Calculated properties

Formula  Space group  System  Functional  Remark  Result
interstitial oxygen near the interfaces of a HfO2/SiO2 bilayer dielectric on Si(001)  -  1.1 Å into the amorphous SiO2 from interface 1, the upper (001) face of Si against SiO2, bonded to 2 Si at charge 0, bonded to 2 Si at charge -2, Fermi level at the VBM of Si, against O2 molecules  DFT-r2SCAN  one site in one model; the defect moves or rebonds away from this site; not converged with the cell's size; not checked against measurements  formation energy (q = 0) -3.94 eV
polar orthorhombic ZrO2 (space group 29) with cation-site Lu at 6.25% and compensating O vacancies on 1.56% of the O sublattice  -  film orientation (111), biaxial strain +2%, alloy model: one Zr30Lu2O63 SQS, domain state: single, tensor axes: 1 = long axis, 3 = P direction from the fluorite reference  DFT-r2SCAN  not checked against measurements  elastic stiffness C11 259 GPa; elastic stiffness C22 357 GPa; elastic stiffness C33 363 GPa; elastic stiffness C23 110 GPa; elastic stiffness C13 69 GPa; elastic stiffness C12 91 GPa
M-phase (P21/c) Hf0.5Zr0.5O2 (100) film with 6 layers of metal ions and vacuum on both sides  -  Hf and Zr on alternating planes, each surface covered with 4 H2O per 27 Å² cell  PBEsol on r²SCAN+rVV10 geometries  not checked against measurements; some molecules are loosely bound and turn easily; sensitive to the arrangement of H  absolute difference in E_vac between the top and bottom surfaces 0.09 eV
reaction Ir(acac)3* → Ir(CH3C(O)CC(CH3)O)(acac)2* + H* on Ir(111) precovered with 1.9 acac per nm²  -  1.61 nm² cell, acac: acetylacetonate  rev-vdW-DF2  the barrier may be too high, as the path starts above the reactants' lowest state  carbon-hydrogen distance in the activated complex (bond being broken) 1.51 Å; magnitude of the imaginary vibrational wavenumber at the saddle point, slab kept rigid 782 cm⁻¹; net adsorbate charge at the transition state from Bader analysis -0.48 e; ΔE_ZPE‡ for the forward reaction -0.19 eV
gaseous MoF2Cl4  -  name: tetrachlorodifluoromolybdenum  ωB97M-V//ωB97X-D3(BJ)  -  Cl 3p character of the orbital vacated on vertical ionization 100 %; root-mean-square (RMS) radius of the orbital from which the electron is removed in vertical ionization 2.1 Å
CoSi2(111) without adsorbates, its outer trilayer consisting of one Co plane between two Si planes  -  intact adsorbed MeNH2, surface coverage 0.91 nm⁻²  r²SCAN on r²SCAN+rVV10 geometries  -  work function (WF) of the surface with the adsorbed species 4.11 eV
orthorhombic CaRh2B2  Fddd, #70  r2SCAN-relaxed structure, a < b < c  PBEsol + Boltzmann transport with a constant relaxation time  the same calculation in r2SCAN missed its lab check on Hall coefficients for a constant mean free path  ordinary low-field Hall coefficient RH for B ∥ a at 295 K (negative for electrons) 15.2 ×10⁻¹⁰ m³/C; low-field ordinary Hall constant at 295 K for a field applied along the b direction (positive if hole-like) 3.03 ×10⁻¹⁰ m³/C; low-field ordinary Hall coefficient RH at 295 K for B ∥ c -7.09 ×10⁻¹⁰ m³/C; ordinary Hall effect (OHE) coefficient averaged over orientations at 295 K (weak field, negative for electrons) 3.73 ×10⁻¹⁰ m³/C
SiMe3(NHSiMe3) adsorbed on 4H-SiC(0001), with one OH on each top Si atom  -  molecular adsorption, coverage 0.56 nm⁻²  RPBE-D3//r²SCAN+rVV10  not checked against measurements; an idealized termination  Ead (negative values indicate attraction to the surface) -0.59 eV